Simulation summary

PBE+D3(BJ) run on BiTeCl (bismuth tellurochloride) (P6_3mc), two-dimensional (2D) nanosheet, N = 2 layers finished: cleavage energy = 0.3 J/m²
PBE+D3(BJ) run on PtS2 (platinum disulfide) (P-3m1), two-dimensional (2D) nanosheet, number of layers: 1 finished: cleavage energy = 0.6 J/m²
PET-OMAD-S+D3(BJ) (machine-learned potential) run on 2H-WSSe, two-dimensional (2D) nanosheet, N = 3 layers finished: cleavage energy = 1.0 J/m²
PBE+D3(BJ) run on skippenite (Bi2Se2Te), two-dimensional (2D) nanosheet, N = 3 layers finished: cleavage energy = 0.4 J/m²
rev-vdW-DF2 run on Sc2Ge2S5 (P-3m1), two-dimensional (2D) nanosheet, number of layers: 1 finished: cleavage energy = 0.3 J/m²
rev-vdW-DF2 run on monoclinic germanium arsenide (C2/m), two-dimensional (2D) nanosheet, number of layers: 1 finished: cleavage energy = 0.4 J/m²
rev-vdW-DF2 run on GaAlO3 (R3m), two-dimensional (2D) nanosheet, number of layers: 1 finished: cleavage energy = 0.6 J/m²
optB88-vdW run on BiSbSeTe2 (R3m), two-dimensional (2D) nanosheet, N = 3 layers finished: cleavage energy = 0.4 J/m²
PBE+D3(BJ) run on InGaO2 (R3m), two-dimensional (2D) nanosheet, N = 2 layers finished: cleavage energy = 0.5 J/m²
PBE+D3(BJ) run on MoSeS (molybdenum sulfide selenide) (P-3m1), two-dimensional (2D) nanosheet, N = 2 layers finished: cleavage energy = 0.5 J/m²
DFT (LDA) run on PdTa2S5Se (Cm), sheet, 2 layers finished: cleavage energy = 0.4 J/m²
PBEsol+D3(BJ) run on beta-GaSe (P63/mmc), sheet, 2 layers finished: cleavage energy = 0.5 J/m²